Computed values

At the r²SCAN+rVV10 level, MoSb₇As₂₄Te₄₈ in Cm (remark: the magnetic order is undecided) shows a largest site-resolved magnetic moment of 2.11 Bohr magnetons, a spontaneous magnetization of 0.01 T and a min(E_non-FM) − E_FM of 0.0 meV per magnetic atom.
At the r²SCAN+U level, manganese orthosilicate in Pnma shows a largest site-resolved magnetic moment of 4.26 Bohr magnetons, a spontaneous magnetization of 0.00 T and a min(E_non-FM) − E_FM of -23 meV per magnetic atom. Experimentally, it has an ordered moment of 2.56 μB (tephroite, single crystal, for Mn, 20 K, M1 site, antiferromagnetic component, in applied magnetic field, polarized neutron diffraction).
According to r²SCANh, La7CrTi8Sb8O48 in P312 (remark: the magnetic order is undecided) has a largest site-resolved magnetic moment of 2.68 Bohr magnetons and a spontaneous magnetization of 0.04 T.
At the r2SCAN level, Zn35CrO36 in P3m1 shows a largest site-resolved magnetic moment of 2.44 Bohr magnetons, a spontaneous magnetization of 0.04 T, a magnitude of the spin polarization at the Fermi level of 66 % and a min(E_non-FM) − E_FM of 12 meV per magnetic atom.
According to r²SCAN+rVV10, Ca₄InN in Cmcm (remark: the magnetic order is undecided) has a largest site-resolved magnetic moment of 0.12 Bohr magnetons, a spontaneous magnetization of 0.01 T and a magnitude of the spin polarization at the Fermi level of 51 %.
According to r2SCAN, CoTi₇(CO₃)₁₆ in P1̄ (remark: the magnetic order is undecided) has a largest site-resolved magnetic moment of 3.09 Bohr magnetons, a spontaneous magnetization of 0.07 T and a min(E_non-FM) − E_FM of 0.0 meV per magnetic atom.
At the r²SCAN+U level, BaRu₂O₈ in C2/m shows a largest site-resolved magnetic moment of 0.37 Bohr magnetons, a spontaneous magnetization of 0.00 T and a min(E_non-FM) − E_FM of -6 meV per magnetic atom.
At the r2SCAN level, CrIr₇N₁₆ in P1 shows a largest site-resolved magnetic moment of 2.15 Bohr magnetons, a spontaneous magnetization of 0.00 T, a magnitude of the spin polarization at the Fermi level of 0.00 % and a min(E_non-FM) − E_FM of -18.6 meV per magnetic atom.
According to r²SCAN+rVV10, Co2ZnGe in Fm-3m has a largest site-resolved magnetic moment of 0.74 Bohr magnetons, a spontaneous magnetization of 0.00 T, a magnitude of the spin polarization at the Fermi level of 0.00 % and a min(E_non-FM) − E_FM of -32 meV per magnetic atom.
According to r²SCAN+U, Ti7SnV16O32 in I-42m has a largest site-resolved magnetic moment of 2.13 Bohr magnetons, a spontaneous magnetization of 0.00 T and a min(E_non-FM) − E_FM of -186 meV per magnetic atom.
At the r²SCAN+rVV10 level, Y₅In₂O in Pnma (remark: the magnetic order is undecided) shows a largest site-resolved magnetic moment of 0.09 Bohr magnetons, a spontaneous magnetization of 0.06 T and a magnitude of the spin polarization at the Fermi level of 2 %.
According to r2SCAN, Ga₂V₄O₉ in P3̄c1 has a largest site-resolved magnetic moment of 1.49 Bohr magnetons, a spontaneous magnetization of 0.00 T and a min(E_non-FM) − E_FM of -15 meV per magnetic atom.
At the r²SCAN+D4 level, niobium trisulfide in P2₁/m shows a largest site-resolved magnetic moment of 0.30 Bohr magnetons, a spontaneous magnetization of 0.00 T, a magnitude of the spin polarization at the Fermi level of 0.00 % and a min(E_non-FM) − E_FM of -5 meV per magnetic atom.
At the r²SCAN+U level, Ni₁₆Sn₁₅AsO₄₈ in R3 (remark: the magnetic order is undecided) shows a largest site-resolved magnetic moment of 1.72 Bohr magnetons, a spontaneous magnetization of 0.00 T and a min(E_non-FM) − E_FM of -2 meV per magnetic atom.
According to r2SCAN, Lu17MnAl6O36 in P1 (remark: the magnetic order is undecided) has a largest site-resolved magnetic moment of 3.34 Bohr magnetons, a spontaneous magnetization of 0.06 T and a min(E_non-FM) − E_FM of 0.0 meV per magnetic atom.
At the r2SCAN level, HfFe3 in P3m1 shows a largest site-resolved magnetic moment of 3.13 Bohr magnetons, a spontaneous magnetization of 1.33 T, a magnitude of the spin polarization at the Fermi level of 2 % and a min(E_non-FM) − E_FM of 66 meV per magnetic atom.
According to r²SCAN+rVV10, Sc3S2 in P63mc has a largest site-resolved magnetic moment of 0.26 Bohr magnetons, a spontaneous magnetization of 0.11 T, a magnitude of the spin polarization at the Fermi level of 27 % and a min(E_non-FM) − E_FM of 12 meV per magnetic atom.
According to r2SCAN, ZrFe15P64 in C2 has a largest site-resolved magnetic moment of 0.39 Bohr magnetons, a spontaneous magnetization of 0.00 T and a min(E_non-FM) − E_FM of -3.1 meV per magnetic atom.
According to r2SCAN, clinopyroxene NaTiSi₂O₆ (remark: the magnetic order is undecided) has a largest site-resolved magnetic moment of 0.69 Bohr magnetons, a spontaneous magnetization of 0.11 T and a min(E_non-FM) − E_FM of 0.0 meV per magnetic atom.
According to r2SCAN, La₈Ge₅S in I4̄ (remark: the magnetic order is undecided) has a largest site-resolved magnetic moment of 0.08 Bohr magnetons, a spontaneous magnetization of 0.05 T, a magnitude of the spin polarization at the Fermi level of 35 % and a min(E_non-FM) − E_FM of 2 meV per magnetic atom.
At the r²SCAN+rVV10 level, La₂Al₂Ge in Cmcm (remark: the magnetic order is undecided) shows a largest site-resolved magnetic moment of 0.19 Bohr magnetons, a spontaneous magnetization of 0.05 T, a magnitude of the spin polarization at the Fermi level of 15 % and a min(E_non-FM) − E_FM of 2 meV per magnetic atom.
According to r²SCAN+U, Fe₂₉InO₄₀ in I4̄ has a largest site-resolved magnetic moment of 3.95 Bohr magnetons, a spontaneous magnetization of 0.72 T and a min(E_non-FM) − E_FM of -174 meV per magnetic atom.
At the r2SCAN level, Ba₃IrO₆ in C2/m shows a largest site-resolved magnetic moment of 1.19 Bohr magnetons, a spontaneous magnetization of 0.00 T and a min(E_non-FM) − E_FM of -28 meV per magnetic atom.
At the r²SCAN+D4 level, silver(II) nitrate in C2/c shows a largest site-resolved magnetic moment of 0.35 Bohr magnetons, a spontaneous magnetization of 0.00 T and a min(E_non-FM) − E_FM of -41 meV per magnetic atom.